Crystal	Space group	Case	Functional	Remark	Isotropic hyperfine constant a of yttrium-89 [MHz]	Anisotropic ⁸⁹Y hyperfine parameter b (A∥ = a + 2b) [MHz]
cubic Y2O3	Ia-3	Cl on O's site, charge 0, spin 1/2, about C1 symmetry, nucleus: Y with 6 O at 2.24 to 2.38 Å, 3.65 Å from the atom with the most spin	r2SCAN on HSE06 geometries	hardly checked against measurements for such a metal; the orbital term is left out, and may be large; the isotropic part lacks core polarization	-12.9	-2.62
ordered Hf0.5Zr0.5O2	Pc	Y_Hf–C_O center, polar orthorhombic phase, Hf and Zr in alternate (001) planes, charge 0, spin 1/2, on the O site with 2 Hf and 2 Zr at a mean 2.19 Å, about C1 symmetry, nucleus: Y with 7 O at 2.16 to 3.02 Å and 1 C at 2.61 Å, part of the defect, 2.61 Å from the atom with the most spin	HSE06 hybrid DFT	this charge is never the stable one; the isotropic part lacks core polarization	-10.7	-2.82
monoclinic hafnium oxide	-	Y_Hf–C_O center, charge 0, spin 1/2, on the O site with 3 Hf at a mean 2.08 Å, about C1 symmetry, nucleus: Y with 6 O at 2.16 to 2.35 Å and 1 C at 2.83 Å, part of the defect, 2.83 Å from the atom with the most spin	r2SCAN on HSE06 geometries	the isotropic part lacks core polarization	2.94	-0.27
ZrSiO4	I41/amd	F on O's site next to Y on Zr's site, charge +1, spin 1/2, about C1 symmetry, nucleus: Y with 7 O at 2.15 to 2.62 Å and 1 F at 2.34 Å, part of the defect, 2.62 Å from the atom with the most spin	DD-PBE0 on HSE06 geometries	the isotropic part lacks core polarization	3.87	-1.08
hafnon (hafnium silicate)	-	Y_Hf, charge 0, spin 1/2, about C1 symmetry, nucleus: Y with 8 O at 2.21 to 2.39 Å, part of the defect, 4.8 Å from the atom with the most spin	PBEsol on HSE06 geometries	the defect's images may have set the spin's place; the isotropic part lacks core polarization	-1.27	-1.01